At the r2SCAN+D3(BJ) level, TaNbPtS6 in Cm shows a density of 6.059 g/cm³, a mean nearest-neighbour (NN) spacing of 2.413 Å, a lattice parameter along the a axis of 11.93 Å, a b-axis length of 3.438 Å, a c lattice constant of 9.836 Å and a β (conventional cell) of 116.1 °.
According to r2SCAN meta-GGA, orthorhombic Hf2PdP (hafnium palladium phosphide) in Cmcm has a density of 11.07 g/cm³, a mean nearest-neighbour (NN) spacing of 2.571 Å, a lattice parameter along the a axis of 3.485 Å, a b-axis length of 17.08 Å, a c lattice constant of 4.981 Å and an average P-site bond length (6 nearest neighbors) of 2.541 Å.
At the r2SCAN meta-GGA level, rhombohedral In5N2P2Sb in R3m shows a density of 5.682 g/cm³, a mean nearest-neighbour (NN) spacing of 2.357 Å, a lattice parameter along the a axis of 3.969 Å, a c lattice constant of 50.50 Å and an average first-shell bond length around the In site of 2.384 Å.
According to r2SCAN meta-GGA, ScPt5Sn2 in I4/mmm has a density of 15.29 g/cm³, a mean nearest-neighbour (NN) spacing of 2.798 Å, a lattice parameter along the a axis of 4.234 Å, a c lattice constant of 15.24 Å and an average Sn-site bond length (12 nearest neighbors) of 2.900 Å.
According to r2SCAN meta-GGA, rhombohedral MgHf2N (magnesium hafnium nitride) in R-3m (initial space group C2/m) has a density of 9.626 g/cm³, a mean nearest-neighbour (NN) spacing of 2.466 Å, a lattice parameter along the a axis of 3.212 Å, a c lattice constant of 22.89 Å and a d_min(Mg–any atom) of 3.176 Å.
At the r2SCAN meta-GGA level, IrRhGe4 in P4/mmm shows a density of 9.460 g/cm³, a mean nearest-neighbour (NN) spacing of 2.553 Å, a lattice parameter along the a axis of 4.163 Å, a c lattice constant of 5.933 Å and an average Ge-site bond length (4 nearest neighbors) of 2.556 Å.
According to r2SCAN meta-GGA, Ti2Nb4Ni9 in P-1 has a density of 8.397 g/cm³, a mean nearest-neighbour (NN) spacing of 2.505 Å, a lattice parameter along the a axis of 5.967 Å, a b-axis length of 5.988 Å and a c lattice constant of 6.935 Å.
As measured, GeS2 (orthorhombic, Fdd2) has a density of 3.01 g/cm³. According to HSE06+D3, monoclinic germanium disulphide in P2_1/c has a density of 2.962 g/cm³, a mean nearest-neighbour (NN) spacing of 2.214 Å, a lattice parameter along the a axis of 6.407 Å, a b-axis length of 8.138 Å, a c lattice constant of 6.040 Å and a β (conventional cell) of 103.2 °.
At the DFT (PBEsol) level, Sc3RuIr2Ga3 in P-62m shows a density of 9.467 g/cm³, a mean nearest-neighbour (NN) spacing of 2.654 Å, a lattice parameter along the a axis of 7.301 Å, a c lattice constant of 3.151 Å and an average Ir-site bond length (9 nearest neighbors) of 2.726 Å.
At the HSE06+D3 level, orthorhombic C2H3P in Cmc2_1 shows a density of 1.117 g/cm³, a mean nearest-neighbour (NN) spacing of 1.227 Å, a c lattice constant of 9.119 Å and an average first-shell bond length around the P site of 1.538 Å.
At the r2SCAN+D3(BJ) level, tetragonal AsS2 in P4_2nm shows a density of 2.711 g/cm³, a mean nearest-neighbour (NN) spacing of 2.138 Å, a lattice parameter along the a axis of 13.96 Å, a c lattice constant of 3.497 Å and an average As-site bond length (2 nearest neighbors) of 2.229 Å.
At the DFT (PBEsol) level, orthorhombic Ce2Au2O2TeS in Imma shows a density of 9.404 g/cm³, a mean nearest-neighbour (NN) spacing of 2.543 Å, a lattice parameter along the a axis of 5.490 Å, a b-axis length of 5.539 Å, a c lattice constant of 20.11 Å and an average Au-site bond length (7 nearest neighbors) of 2.858 Å.
At the rVV10 level, C17H22B10 in P-1 (at 0.5 GPa) shows a density of 1.302 g/cm³, a mean nearest-neighbour (NN) spacing of 1.171 Å, a minimum first-shell coordination distance d_min of H of 1.086 Å and a longest H–neighbour distance in the first coordination sphere of 1.190 Å.
According to r2SCAN meta-GGA, monoclinic Sr2SbTaO6 in C2/m (external pressure of 6 GPa) has a density of 6.901 g/cm³, a mean nearest-neighbour (NN) spacing of 2.103 Å and a d_min(Ta–any atom) of 1.982 Å.
At the r2SCAN meta-GGA level, orthorhombic Ag2CdSiTe4 in Aem2 shows a density of 5.648 g/cm³, a mean nearest-neighbour (NN) spacing of 2.646 Å, a lattice parameter along the a axis of 8.911 Å, a b-axis length of 8.978 Å and a c lattice constant of 12.74 Å.
At the r2SCAN meta-GGA level, LaRhGa4Si2 in P4/mmm shows a density of 6.546 g/cm³, a mean nearest-neighbour (NN) spacing of 2.569 Å, a lattice parameter along the a axis of 4.342 Å, a c lattice constant of 7.763 Å and an average Ga-site bond length (9 nearest neighbors) of 2.797 Å.
According to DFT (PBEsol), rhombohedral B6Sb in R-3m has a density of 4.324 g/cm³, a mean nearest-neighbour (NN) spacing of 1.811 Å, a lattice parameter along the a axis of 6.439 Å, a c lattice constant of 11.98 Å and an average Sb-site bond length (3 nearest neighbors) of 2.164 Å.
At the r2SCAN meta-GGA level, hexagonal molybdenum diphosphide in P6/mmm shows a density of 6.321 g/cm³, a mean nearest-neighbour (NN) spacing of 2.482 Å, a lattice parameter along the a axis of 4.061 Å, a c lattice constant of 2.904 Å and an average P-site bond length (3 nearest neighbors) of 2.345 Å.
At the DFT (PBEsol) level, tetragonal ScPtNiGe2 (scandium platinum nickel germanide) in I-4m2 shows a density of 9.260 g/cm³, a mean nearest-neighbour (NN) spacing of 2.512 Å, a lattice parameter along the a axis of 3.930 Å, a c lattice constant of 10.31 Å and an average Pt-site bond length (4 nearest neighbors) of 2.412 Å.
According to r2SCAN meta-GGA, monoclinic La2C2As4ClF in Pm (external pressure of 2 GPa) (remark: doubtful: the cell's symmetry or starting geometry may have kept it from a lower structure) has a density of 5.347 g/cm³, a mean nearest-neighbour (NN) spacing of 2.130 Å, a minimum first-shell coordination distance d_min of F of 2.438 Å, a longest F–neighbour distance in the first coordination sphere of 2.522 Å and a change in cell volume of -18.94 %.
According to DFT (PBEsol), monoclinic SnAg2SbBi2 in Cm has a density of 9.037 g/cm³, a mean nearest-neighbour (NN) spacing of 2.911 Å, a lattice parameter along the a axis of 8.312 Å, a b-axis length of 4.863 Å, a c lattice constant of 8.453 Å and a β (conventional cell) of 109.9 °.
According to DFT (PBEsol), RuAg7 in I4/mmm has a density of 10.94 g/cm³, a mean nearest-neighbour (NN) spacing of 2.839 Å, a lattice parameter along the a axis of 5.679 Å, a c lattice constant of 8.057 Å and an average Ru-site bond length (12 nearest neighbors) of 2.842 Å.
At the r2SCAN meta-GGA level, double perovskite strontium aluminum tantalate in Fm-3m ([110] axis strained uniaxially by +2%) shows a density of 6.648 g/cm³, a mean nearest-neighbour (NN) spacing of 2.090 Å, a minimum first-shell coordination distance d_min of Sr of 2.748 Å, a longest Sr–neighbour distance in the first coordination sphere of 2.811 Å and an average strain perpendicular to the loading direction of -0.440 %.
According to DFT (PBEsol), orthorhombic Fe2SbO in Imma has a density of 6.766 g/cm³, a mean nearest-neighbour (NN) spacing of 2.122 Å, a lattice parameter along the a axis of 4.605 Å, a b-axis length of 4.606 Å, a c lattice constant of 11.55 Å and an average Sb-site bond length (20 nearest neighbors) of 3.309 Å.